Computed values

formula	symmetry	case	functional	remark	surface energy per unit area [J m-2]	experiment
aluminum	-	(110) slab, d_slab = 8.5 Å	PBEsol	-	1.18	Al (Fm-3m): mean surface energy = 1.14 J/m² (at 23-32% of melting temperature, possibly oxidized surface, void annealing)
Ti2SnN3Br	P4/mmm	(110) surface, 4.3 Å film	PET-OMat-S (machine-learned potential)	-	-0.19	-
YbMg2Sb2	P-3m1, #164	(0001) slab, d_slab = 14.8 Å	PBEsol	-	0.59	-
SrCu2Sb2	P4/nmm, #129	(100) slab, d_slab = 11.3 Å	PET-OMAD-S (machine-learned potential)	-	0.62	-
MnP-type palladium monosilicide	-	(010) slab, d_slab = 5.2 Å	PBEsol	-	1.54	-
In2GaAs3	P3m1, #156	(11-20) slab, d_slab = 4.2 Å	PBE+D3	doubtful: it includes the strain energy of another functional's geometry	0.54	-
β-silver selenide	-	(001) slab, d_slab = 11.5 Å	PBE	-	0.26	-
4H-silver	-	(0001) slab, d_slab = 16.4 Å	MEAM (force field)	-	0.83	Ag (Fm-3m): mean surface energy = 1.14 J/m²
K2Au3	Immm	(100) surface, 4.8 Å film	PET-OMAD-S (machine-learned potential)	-	0.46	-
BaGeF6	R-3m	(11-20) surface, 3.7 Å film	PET-OMat-S (machine-learned potential)	-	0.26	-
WTiO4	I-4m2, #119	(100) slab, d_slab = 3.9 Å	LDA	doubtful: it includes the strain energy of another functional's geometry	1.20	-
HfTiC	R3m, #160	(11-20) slab, d_slab = 6.3 Å	vdW-DF-C09	-	3.29	-